Calculated properties

Compound; Symmetry; Method; Remark; Mixing energy relative to K2TiCl6 and Rb2TiCl6 in the Fm-3m structure [meV per atom]
RbKTiCl6; No. 216; DFT-PBEsol; doubtful: the cell and its end members may not have kept one structure; 0.812